When the initial uptake of tetrakis(dimethylamido)hafnium after the inhibitor (dimethylamino)trimethylsilane (100 Pa; a layer with a one-molecule gap in each cell wherever it stays) on Si0.5Ge0.5(100)-(2×1), with one H on each dimer atom versus amorphous HfO2 with 6.7 OH per nm² (precursor at 10 Pa) is calculated with transition-state theory on rev-vdW-DF2//r2SCAN+rVV10 (no better than guessing on published processes) (remark: this method missed its lab check on sticking probabilities; first steps on ideal surfaces, not a film's selectivity; one patch of a glass that a learned potential made; this approach missed its lab check on selectivity; uptake on H-terminated SiGe may be too low; uptake on HfO2 is rough), the log10 of the uptake rate on H-terminated SiGe over that on HfO2 (150 °C) is 0.1 and the log10 of the uptake rate on H-terminated SiGe over that on HfO2 (250 °C) is 0.6.